NiAu3 (P63/mmc)
functional: DFT (PBEsol)
average DOS within approximately ±0.2 eV of the Fermi level: 0.602 states/eV per atom
energy relative to the P4/mmm phase: 45.94 meV per atom

InSH (P6̄m2), constrained to the ScSH lattice
functional: DFT (r2SCAN)
average DOS within approximately ±0.2 eV of the Fermi level: 0.251 states/eV per atom
mean Fermi velocity ⟨vF⟩: 5.297 10⁵ m/s

PtRh₄ (I4/m)
functional: DFT (r2SCAN)
average DOS within approximately ±0.2 eV of the Fermi level: 1.385 states/eV per atom

NiCuHf₂ (Amm2), constrained to the Hf₂PtNi lattice
functional: MS0
average DOS within approximately ±0.2 eV of the Fermi level: 0.983 states/eV per atom
mean Fermi velocity ⟨vF⟩: 2.326 10⁵ m/s

SnAg₂BeTe₄ (I4̄2m)
functional: WC
average DOS within approximately ±0.2 eV of the Fermi level: 0.217 states/eV per atom

Cu₂Pt₅Pd (I4/mmm)
functional: HSE12s
average DOS within approximately ±0.2 eV of the Fermi level: 0.597 states/eV per atom

Ti₂NbC₂N (P3m1)
functional: vdW-DF3-opt2
average DOS within approximately ±0.2 eV of the Fermi level: 0.344 states/eV per atom

CoTe (P63/mmc)
functional: r2SCAN+rVV10
average DOS within approximately ±0.2 eV of the Fermi level: 0.661 states/eV per atom
mean Fermi velocity ⟨vF⟩: 3.811 10⁵ m/s

Zn₂AgAu₂Ba (P3̄m1)
functional: WC
average DOS within approximately ±0.2 eV of the Fermi level: 0.292 states/eV per atom

BaPdAgCd (R3m)
functional: DFT (PBEsol)
average DOS within approximately ±0.2 eV of the Fermi level: 0.456 states/eV per atom
mean Fermi velocity ⟨vF⟩: 5.909 10⁵ m/s
Voigt–Reuss–Hill shear modulus: 19.96 GPa
E_Hill: 52.36 GPa
C11: 96.45 GPa
C12: 48.80 GPa

delta-SnAu (P6₃/mmc), uniaxial [11̄00] strain of +2%
functional: r2SCAN+D3(BJ)
average DOS within approximately ±0.2 eV of the Fermi level: 0.322 states/eV per atom
mean Fermi velocity ⟨vF⟩: 11.85 10⁵ m/s

V₂NbSi (Ama2)
functional: DFT (r2SCAN)
average DOS within approximately ±0.2 eV of the Fermi level: 1.201 states/eV per atom

B2 InPd, (111) in-plane biaxial strain of +2%
functional: r2SCAN+rVV10
average DOS within approximately ±0.2 eV of the Fermi level: 0.323 states/eV per atom
mean Fermi velocity ⟨vF⟩: 10.87 10⁵ m/s
energy relative to the unstrained structure: 8.387 meV per atom
mean in-plane stress (negative in compression): 4.268 GPa

AgIr2Cu (P4/mmm)
functional: OFR2
average DOS within approximately ±0.2 eV of the Fermi level: 1.527 states/eV per atom
mean Fermi velocity ⟨vF⟩: 3.106 10⁵ m/s

Mo₃Nb₂Ti (Amm2)
functional: HSE12s
average DOS within approximately ±0.2 eV of the Fermi level: 0.836 states/eV per atom

Cd5S2SeTe2 (C2/m)
functional: DFT (r2SCAN)
average DOS within approximately ±0.2 eV of the Fermi level: 0.097 states/eV per atom

AlRhNi₂ (P4/mmm), constrained to the Pt₂RhAl lattice
functional: r2SCAN+rVV10
average DOS within approximately ±0.2 eV of the Fermi level: 0.846 states/eV per atom
mean Fermi velocity ⟨vF⟩: 3.020 10⁵ m/s
spin polarisation near the Fermi level: -49.66 %
largest local spin magnetic moment μ_spin: 0.684 μB

MoHf₂ (I4/mmm), constrained to the Nb₂Mo lattice
functional: r2SCAN+SOC
average DOS within approximately ±0.2 eV of the Fermi level: 1.293 states/eV per atom
mean Fermi velocity ⟨vF⟩: 3.566 10⁵ m/s

GaNi₄Ti (Cmmm), constrained to the ScNi₄Ga lattice
functional: DFT (PBEsol)
average DOS within approximately ±0.2 eV of the Fermi level: 0.850 states/eV per atom
orientationally averaged unscreened plasma frequency: 4.138 eV
mean ρ0 × λ over crystal directions: 9.714 10⁻¹⁶ Ω m²

YCuZnAl2 (I4mm)
functional: DFT (LDA)
average DOS within approximately ±0.2 eV of the Fermi level: 0.391 states/eV per atom

PbPtAsO₆ (P312)
functional: DFT (r2SCAN)
average DOS within approximately ±0.2 eV of the Fermi level: 0.362 states/eV per atom

Hf₃N₂ (R3m)
functional: DFT (PBEsol)
average DOS within approximately ±0.2 eV of the Fermi level: 0.606 states/eV per atom
orientationally averaged unscreened plasma frequency: 2.918 eV
unscreened plasma energy in the basal plane: 2.748 eV
ωp ∥ c: 3.233 eV
mean ρ0 × λ over crystal directions: 18.02 10⁻¹⁶ Ω m²
ρλ figure of merit for basal-plane transport: 22.05 10⁻¹⁶ Ω m²

GaPdYMg (F4̄3m)
functional: DFT (LDA)
average DOS within approximately ±0.2 eV of the Fermi level: 0.486 states/eV per atom
mean Fermi velocity ⟨vF⟩: 6.272 10⁵ m/s

TiHfSe₂Te₂ (P3m1), (0001) in-plane biaxial strain of -2%
functional: DFT (LDA)
average DOS within approximately ±0.2 eV of the Fermi level: 0.384 states/eV per atom
energy relative to the unstrained structure: 6.969 meV per atom
mean in-plane stress (negative in compression): -2.232 GPa